Simulation summary

r2SCAN+D3(BJ) run on ZrSeTe [P-3m1] finished: average volume per atom = 28 Å³/atom
DFT (r2SCAN) run on Al2Co2Ge [P-3m1] finished: average volume per atom = 13 Å³/atom
PET-OMat-S (machine-learned potential) run on CaPdAlSi [R3m] finished: average volume per atom = 21 Å³/atom
CHGNet 0.3.0 (machine-learned potential) run on Hg2SeS [P-4m2], 1 + 1 superlattice finished: average volume per atom = 29 Å³/atom